monoclinic HfO2 (space group P21/c), Al on Hf's site next to Nb on Hf's site, charge +1, spin 1/2, about C1 symmetry, nucleus: O with 3 Hf at 2.03 to 2.16 Å, 2.76 Å from the atom with the most spin | PBEsol on HSE06 geometries (remark: a lower, rearranged state exists) | a_iso(¹⁷O) -6.30 MHz | ¹⁷O anisotropic HFCC A_aniso (A∥ = A_iso + 2A_aniso) -11.1 MHz | quadrupolar coupling constant χ of oxygen-17 1.07 MHz | Voronoi atomic spin population ρ 0.070 electrons
alpha-Al2O3 (space group R-3c), Tc on Al's site, charge +1, spin 3/2, about C3 symmetry, nucleus: O with 3 Al at 1.86 to 2.01 Å and 1 Tc at 1.96 Å, 1.96 Å from the atom with the most spin, mean of 3 alike | PBEsol on HSE06 geometries | a_iso(¹⁷O) -0.55 MHz | ¹⁷O anisotropic HFCC A_aniso (A∥ = A_iso + 2A_aniso) 3.37 MHz | Voronoi atomic spin population ρ 0.135 electrons
monoclinic zirconium(IV) oxide (space group #14), defect pair of a Cl-for-O substitution and a native O interstitial, charge -2, spin 1/2, on the O site with 3 Zr at a mean 2.09 Å, about C1 symmetry, nucleus: O with 4 Zr at 2.12 to 2.28 Å, 2.12 Å from the atom with the most spin | PBEsol on HSE06 geometries | a_iso(¹⁷O) 1.92 MHz | ¹⁷O anisotropic HFCC A_aniso (A∥ = A_iso + 2A_aniso) -5.31 MHz | quadrupolar coupling constant χ of oxygen-17 -0.34 MHz | Voronoi atomic spin population ρ 0.058 electrons
hafnium zirconate (space group #7), defect pair of a Sr-for-Hf substitution and a W-for-Hf substitution, polar orthorhombic phase, Hf and Zr in alternate (001) planes, charge +1, spin 1/2, about C1 symmetry, nucleus: O with 1 Hf at 2.08 Å, 1 O at 2.08 Å, 1 Zr at 2.10 Å and 1 Sr at 2.32 Å, with the most spin | DD-PBE0 on HSE06 geometries (remark: this charge is never the stable one) | a_iso(¹⁷O) -51.2 MHz | ¹⁷O anisotropic HFCC A_aniso (A∥ = A_iso + 2A_aniso) -94.7 MHz | quadrupolar coupling constant χ of oxygen-17 -9.78 MHz | Voronoi atomic spin population ρ 0.586 electrons